DFT results

[PET-OMat-S (machine-learned potential)] ordered Cd0.5Zn0.5Te (P-4m2), -1.2% biaxial strain in the (110) plane: E_strained − E_unstrained = 1.414 meV atom⁻¹, mean in-plane stress σ_∥ (positive = tensile) = -0.580 GPa
[PET-OMat-S (machine-learned potential)] Ni3Co3FeMn (P-4m2), +3.6% biaxial strain in the (001) plane: E_strained − E_unstrained = 12.23 meV atom⁻¹, mean in-plane stress σ_∥ (positive = tensile) = 4.702 GPa
[DFT-LDA] tungsten disulfide (WS2) (P63/mmc), -1.2% biaxial strain in the (0001) plane: E_strained − E_unstrained = 4.901 meV atom⁻¹, mean in-plane stress σ_∥ (positive = tensile) = -3.933 GPa
[GGA-PBE] VTaN2 (Amm2), +1.6% biaxial strain in the (001) plane, other dimensions held: E_strained − E_unstrained = 12.41 meV atom⁻¹, mean in-plane stress σ_∥ (positive = tensile) = 12.39 GPa
[GGA-PBEsol] D019 GaTi3, +1.5% uniaxial strain along [11-20]: E_strained − E_unstrained = 1.138 meV atom⁻¹, σ (uniaxial, tension positive) = 1.798 GPa
[PET-OMAD-S (machine-learned potential)] ordered In0.5Ga0.5Se, sheet, +3.2% uniaxial strain along a shortest lattice vector: E_strained − E_unstrained = 4.919 meV atom⁻¹, uniaxial stress as force per unit width (positive for tension) = 1.519 N/m
[GGA-PBEsol] Sr2Li2CTe (Pmn21), -0.8% uniaxial strain along [100]: E_strained − E_unstrained = 0.339 meV atom⁻¹, σ (uniaxial, tension positive) = -0.550 GPa
[GGA-PBE] Ga4PBi2Sb (I-42m), +3% uniaxial strain along [001]: E_strained − E_unstrained = 4.146 meV atom⁻¹, σ (uniaxial, tension positive) = 1.549 GPa
[MACE-MPA-0 (machine-learned potential)] AlTi6SiC4 (P-6m2), +3% biaxial strain in the (0001) plane, other dimensions held: E_strained − E_unstrained = 30.17 meV atom⁻¹, mean in-plane stress σ_∥ (positive = tensile) = 12.00 GPa
[PET-OMat-S (machine-learned potential)] tetragonal lead titanate, +2% biaxial strain in the (110) plane (remark: doubtful: it relaxed to a cell whose proportions differ from the given one's by over 8%): E_strained − E_unstrained = 5.218 meV atom⁻¹, mean in-plane stress σ_∥ (positive = tensile) = 2.858 GPa
[PBE+D3(BJ)] ordered Cd0.5Hg0.5Se (P-4m2), -1% biaxial strain in the (001) plane: E_strained − E_unstrained = 0.632 meV atom⁻¹, mean in-plane stress σ_∥ (positive = tensile) = -0.357 GPa
[PET-OMAD-S (machine-learned potential)] ZnCr4SiC2 (P-6m2), -1.6% biaxial strain in the (0001) plane: E_strained − E_unstrained = 5.615 meV atom⁻¹, mean in-plane stress σ_∥ (positive = tensile) = -5.408 GPa
[rigid-ion Morse (force field)] rutile GeO2 (P42/mnm), +2% uniaxial strain along [001]: E_strained − E_unstrained = 5.172 meV atom⁻¹, σ (uniaxial, tension positive) = 8.663 GPa
[r²SCAN] Ga5InSbAs5 (P3m1), +2% biaxial strain in the (0001) plane, other dimensions held: E_strained − E_unstrained = 8.750 meV atom⁻¹, mean in-plane stress σ_∥ (positive = tensile) = 2.868 GPa
[SevenNet-l3i5 (machine-learned potential)] CrK3F7 (P4/mbm), -1.5% uniaxial strain along [100]: E_strained − E_unstrained = -0.105 meV atom⁻¹, σ (uniaxial, tension positive) = -0.565 GPa
[PET-OMAD-S (machine-learned potential)] AlGaZnO4 (Imma), +0.5% biaxial strain in the (001) plane: E_strained − E_unstrained = 0.381 meV atom⁻¹, mean in-plane stress σ_∥ (positive = tensile) = 1.239 GPa
[EAM (force field)] Fe2PtNi (Cmmm), -3% biaxial strain in the (010) plane, other dimensions held: E_strained − E_unstrained = 25.26 meV atom⁻¹, mean in-plane stress σ_∥ (positive = tensile) = -12.27 GPa
[GGA-PBE] ordered Sn0.5Si0.5O2 (P63), -3% biaxial strain in the (0001) plane, other dimensions held: E_strained − E_unstrained = 7.530 meV atom⁻¹, mean in-plane stress σ_∥ (positive = tensile) = -1.998 GPa
[GGA-PBE] lanthanum silver oxysulfide (LaAgOS) (P3m1), -0.8% biaxial strain in the (0001) plane: E_strained − E_unstrained = 2.225 meV atom⁻¹, mean in-plane stress σ_∥ (positive = tensile) = -1.901 GPa
[EAM (force field)] FePdNiPt (P4/mmm), +2.4% biaxial strain in the (001) plane, other dimensions held: E_strained − E_unstrained = 17.64 meV atom⁻¹, mean in-plane stress σ_∥ (positive = tensile) = 8.415 GPa
[GFN1-xTB (tight binding)] NbTi4N5 (I4/m), +3% biaxial strain in the (001) plane: E_strained − E_unstrained = 20.39 meV atom⁻¹, mean in-plane stress σ_∥ (positive = tensile) = 10.81 GPa
[GGA-PBE] ordered Cd0.25Zn0.75S (P3m1), +2.4% uniaxial strain along [0001], other dimensions held: E_strained − E_unstrained = 4.809 meV atom⁻¹, σ (uniaxial, tension positive) = 2.912 GPa
[PBE+D3(BJ)] BiSbSe3 (R3m), -1.5% uniaxial strain along [11-20]: E_strained − E_unstrained = 1.265 meV atom⁻¹, σ (uniaxial, tension positive) = -0.981 GPa
[rev-vdW-DF2] ordered W0.5Mo0.5Te2 (P-6m2), +1.6% biaxial strain in the (0001) plane, other dimensions held (remark: doubtful): E_strained − E_unstrained = 5.782 meV atom⁻¹